Simulation summary

compound & symmetry & system & method & remark & energy relative to the unstrained cell [meV/atom] \\
\hline
Au$_9$InSn$_2$ & P-6m2 & +1.5% biaxial strain in the (0001) plane & r²SCAN & doubtful & 1.287 \\